Within LAK on r²SCAN geometries, an O atom (bonded to 1 Ga and 2 Zn; 3.76 Å from the defect) at an O vacancy holding one H (charge +1; as H on metal; the missing O was bonded to 1 Ga and 3 Zn; nearest metals Zn at 1.9 Å, Ga at 2.0 Å, Zn at 2.0 Å, Zn at 2.4 Å and Zn at 3.1 Å) in amorphous Ga-Zn oxide (Ga:Zn = 1:5) (remark: such values missed their lab check; a learned potential made the glass) is found to have a ¹⁷O quadrupole coupling C_Q (eQV_zz/h) of 4.96 MHz.